DFT results

When a (11-20) slab of GaSnSb (P63mc) is calculated with r2SCAN+rVV10, the IP is 4.67 eV.
We ran r2SCAN on the (110) surface of chalcopyrite CdSiAs2 (I-42d) and found that its IP is 5.43 eV.